Calculated properties

formula & system & method & remark & result \\
\hline
N2 interstitial in amorphous In-Ga oxide with a cation ratio of In:Ga = 1:1 & charge 0, as an N2 molecule, with N bonded to In at 2.44 Å, and N bonded to In at 2.47 Å & r²SCAN & a learned potential made the glass & bond distance R_N–N 1.095 Å; wavenumber of the highest harmonic normal mode of the defect in a frozen host 2360 cm-1; average partial charge of that nitrogen from Bader analysis -0.07 e \\
amorphous indium-gallium oxide (1:5 In:Ga) & Ga atom (neighbours O at 1.85, 1.85, 1.86 and 1.93 Å; nearest metal Ga at 3.05 Å; 4.61 Å from the defect) at an O vacancy (charge +1; the missing O was bonded to 1 In and 2 Ga; nearest metals Ga at 1.8 Å, Ga at 2.0 Å, In at 2.1 Å, Ga at 3.6 Å and Ga at 3.6 Å) & HSE06 on r²SCAN geometries & a learned potential made the glass; this form is never the stable one in HSE06 & N_s↑ − N_s↓ in the atom's PAW sphere 0.003 electrons; p spin population ρ_p inside the atom's PAW sphere 0.003 electrons; d-projected spin population within the atomic PAW sphere 0.001 electrons \\
bromellite (BeO) & substitutional Zr on the Be site, μ_i = μ_i(pure element) for every species & r²SCAN with HSE06 band edges & not converged with the cell's size; an unsure finite-size correction; not checked against measurements & formation energy with the Fermi level at midgap 5.28 eV; stable charge state q at midgap E_F 2 e \\
the reaction Si2Cl6* → 2 SiCl3* on Si-terminated NbSi2(10-12) precovered with 3.9 CH3O per nm² & 1.53 nm² cell & rev-vdW-DF2 & this method missed its lab check on clean surfaces' barriers; the surface itself rearranges; the layer rearranges into a higher form than its reference, and a lower one may exist; the clean surface's value is doubtful; only an estimate, as no saddle converged; it binds differently on the clean surface & difference in gas-referenced transition-state energy between the covered and clean surfaces (covered − clean) 0.27 eV \\
amorphous In-Ga-Zn oxide (In:Ga:Zn = 1:1:2) & O atom (bonded to 3 In and 1 Zn; to 2 In and 2 Zn without the defect; 2.75 Å from the defect) at interstitial H (charge -1; as H on metal; nearest metals In at 1.8 Å, In at 2.0 Å, In at 2.9 Å, Zn at 3.0 Å and Zn at 3.0 Å) & r²SCAN & not checked against measurements; a learned potential made the glass; usually not the lowest form at this charge; includes a lasting rearrangement of the glass; without the cell's charged background, about 0.2 eV higher per unit of positive charge; with the core hole its sign may differ & initial-state chemical shift of the O 1s binding energy from its mean in the defect-free film -0.37 eV; change in the atom's initial-state O 1s binding energy on introducing the defect 0.28 eV \\
substitutional Ge at the B site with an adjacent H adatom in a freestanding h-BN monolayer & - & rev-vdW-DF2 & the conduction band edge is a weakly bound state; such values missed their lab check & donor ionization energy (+1/0) 5.19 eV; (0/-1) defect level below the bottom of the conduction band -0.22 eV \\
Mn substituting for W adjacent to V_S in free-standing monolayer 2H-WS2 & - & rev-vdW-DF2 & its spin or shape changed in this method; such values missed their lab check & (+1/0) defect level above the top of the valence band -0.33 eV; donor ionization energy (+1/0) 2.19 eV; defect level ε(+1/0) with respect to the vacuum level -6.26 eV; acceptor ionization energy (0/-1) 1.50 eV; (0/-1) defect level below the bottom of the conduction band 0.37 eV; defect level ε(0/-1) with respect to the vacuum level -4.43 eV \\
cyclic C(C)CCHCHCH adsorbed on the Ir(111) surface & - & rev-vdW-DF2 & - & d(C_ads–Ir_surf), shortest 2.00 Å; r_max(C–C), adsorbate-internal bonds 1.48 Å; intramolecular C–H bond length of the adsorbed species 1.09 Å \\
H2 adsorbed on Si-terminated Mo3Si(110) & - & detailed balance with unit sticking on optB88-vdW//rev-vdW-DF2 & the same calculation in rev-vdW-DF2 missed its lab check on binding energies & log10 k_des (s⁻¹) at 200 °C 12.2; log10 k_des (s⁻¹) at 300 °C 12.6; log10 k_des (s⁻¹) at 400 °C 12.9 \\
amorphous HfO2 with 6.7 OH per nm² & reaction [C4H9O3P]H* + MoCl5 → [C4H9O3P]MoCl4* + HCl at a full inhibitor layer of butylphosphonic acid (bound by BuPO3H2 + OH* → PC4H10O3* + H2O; 3.3 per nm²), less one molecule per cell,, 1.19 nm² cell & optB88-vdW//r²SCAN+rVV10 & not checked against measurements; from a constrained structure, not a true saddle; one patch of a glass that a learned potential made; the true top may be higher & E_TS − E(separated reactants) 0.26 eV; activation energy from the adsorbed state 1.75 eV \\
H-transfer step from adsorbed CH3NC(CH2)NCH2 to the Ru(10-11) surface, CH3NC(CH2)NCH2* → CH3NC(CH2)NCH* + H* & - & RPBE//rev-vdW-DF2 & - & E_a from the adsorbed reactant 0.55 eV \\
one Mo atom on free-standing monolayer 1T-HfSe2 with one Se vacancy in the upper face & where it lands from above, in a periodic sheet of 47 atoms & HSE06+rVV10 on r²SCAN+rVV10 geometries & - & highest occupied eigenvalue aligned to the electrostatic vacuum potential on the atom's side -5.59 eV; E_LUMO − E_vac (atom side) -4.55 eV \\